Simulation summary

Meep, on r2SCAN predicts that Co (P4132) has a wire-grid extinction ratio (ER) at λ = 193 nm of 11.3 dB and an optical transmission through the wire-grid polarizer (WGP) at 193 nm of 23 %.
Meep, on r2SCAN+U with the gap of HSE06 gives alpha-manganese molybdate (C2/m) (gap: HSE06, wavelength: 193, period: 100, width: 30, height: 150) a wire-grid extinction ratio (ER) at λ = 193 nm of 38.8 dB and an optical transmission through the wire-grid polarizer (WGP) at 193 nm of 27 %.
Meep, on r2SCAN predicts that Ag3Au5 (Cmmm) has a wire-grid extinction ratio (ER) at λ = 193 nm of 12.9 dB and an optical transmission through the wire-grid polarizer (WGP) at 193 nm of 25 %.
Meep, on r2SCAN+U with the gap of HSE06 gives CuNiMnO₄ (P4₁22) a wire-grid extinction ratio (ER) at λ = 193 nm of 29.7 dB and an optical transmission through the wire-grid polarizer (WGP) at 193 nm of 28 %.
Meep, on r2SCAN gives Ca₃Cu₈Sn₄ (P6₃mc) a wire-grid extinction ratio (ER) at λ = 193 nm of 13.1 dB and an optical transmission through the wire-grid polarizer (WGP) at 193 nm of 26 %.
Meep, on r2SCAN gives Sm3Co6Sn5 (Immm) a wire-grid extinction ratio (ER) at λ = 193 nm of 19.6 dB and an optical transmission through the wire-grid polarizer (WGP) at 193 nm of 31 %.
Meep, on r2SCAN+U with the gap of HSE06 predicts that Ba₂CuUO₆ (I4/m) has a wire-grid extinction ratio (ER) at λ = 193 nm of 21.9 dB and an optical transmission through the wire-grid polarizer (WGP) at 193 nm of 34 %.
Meep, on r2SCAN predicts that tungsten tetraboride (P6₃/mmc) has a wire-grid extinction ratio (ER) at λ = 193 nm of 32.6 dB and an optical transmission through the wire-grid polarizer (WGP) at 193 nm of 24 %.
Meep, on r2SCAN+rVV10 with the gap of HSE06 gives chalcopyrite ZGP (I4̄2d) a wire-grid extinction ratio (ER) at λ = 193 nm of 23.7 dB and an optical transmission through the wire-grid polarizer (WGP) at 193 nm of 37 %.
Meep, on r2SCAN+D4 gives Bi8S3 (R-3m) a wire-grid extinction ratio (ER) at λ = 193 nm of 4.6 dB and an optical transmission through the wire-grid polarizer (WGP) at 193 nm of 19 %.
Meep, on r2SCAN+rVV10 with the gap of HSE06 predicts that RbCu₂TaTe₄ (Ama2) has a wire-grid extinction ratio (ER) at λ = 193 nm of 33.6 dB and an optical transmission through the wire-grid polarizer (WGP) at 193 nm of 28 %.
Meep, on r2SCAN with the gap of HSE06 predicts that Mg₃MoN₄ (Pmn2₁) has a wire-grid extinction ratio (ER) at λ = 193 nm of 38.9 dB and an optical transmission through the wire-grid polarizer (WGP) at 193 nm of 20 %.